Simulation summary

crystal & case & functional & remark & result \\
\hline
CH$_{3}$CH$_{2}$CH$_{2}$CH$_{3}$* → CH$_{3}$CH$_{2}$CH$_{2}$CH$_{2}$* + H* on Mo(110) & - & optB88-vdW//rev-vdW-DF2 & not checked against measurements & ΔE of reaction with adsorbates at infinite separation -0.59 eV \\
gaseous ZnI2 & name: zinc diiodide & ωB97X-D3(BJ) & - & Zn(center)–I(ligand) distance 2.398 Å; bond angle ∠(I–Zn–I) 180 deg \\